r2SCAN molecular dynamics gives the recoil ejection of MoCl from the surface of pristine Mo(110) after an uptake of 1.2 Cl atoms nm⁻² (kick along the outward normal to the group MoCl as a whole with ligands that it shared with its neighbours, which has 10 Mo-Mo and 2 Cl-Mo bonds to the surface and whose Mo lies 1.92 Å below the highest atom, 0.84 nm² cell at 0 K, one trajectory after a recoil of 9.083 eV) a normal component of the MoCl kinetic energy after 15.28 fs of 7.99 eV, a normal component of the MoCl kinetic energy after 31.53 fs of 6.38 eV, a normal component of the MoCl kinetic energy after 46.52 fs of 5.06 eV, a normal component of the MoCl kinetic energy after 66.53 fs of 3.87 eV, a normal component of the MoCl kinetic energy after 90.99 fs of 2.68 eV and a normal component of the MoCl kinetic energy after 116.7 fs of 1.75 eV.